- La2Cu2O5 (Pbam), Ge replacing Cu, substitution level 1/8: r2SCAN+SOC N(E) within ~0.4 eV of EF 0.185 states/eV per atom
- α-MoB2 (P6/mmm), Al replacing B, substitution level 1/16: rMS-RPBEl N(E) within ~0.4 eV of EF 0.481 states/eV per atom
- GaSnTe (C2/m): rVV10 N(E) within ~0.4 eV of EF 0.182 states/eV per atom, Hill shear modulus 12.64 GPa, Hill Young's modulus EH 32.89 GPa, polycrystalline Poisson's ratio ν (Hill average) 0.301
- Sc3Sb2Te (P6_3/mmc), neutral Te vacancy defect, 48 atoms/cell: DFT-HSE06 N(E) within ~0.4 eV of EF 0.345 states/eV per atom
- SrAl (Cmcm), neutral Sr vacancy defect, 32 atoms/cell: DFT-r2SCAN N(E) within ~0.4 eV of EF 0.669 states/eV per atom
- Ta2Ti3Nb4 (Fmmm): MS-B86bl N(E) within ~0.4 eV of EF 1.575 states/eV per atom
- Sc6IrRh3Cu2 (Cm): DFT-r2SCAN N(E) within ~0.4 eV of EF 0.539 states/eV per atom, energy of mixing ΔE_mix (reference states: Sc3Ir2Cu and Sc3Rh2Cu, both in space group Cmmm) -3.461 meV/atom
- Ta3Pd (Pm-3n), neutral interstitial C atom, 32 atoms/cell: r2SCAN-L N(E) within ~0.4 eV of EF 0.903 states/eV per atom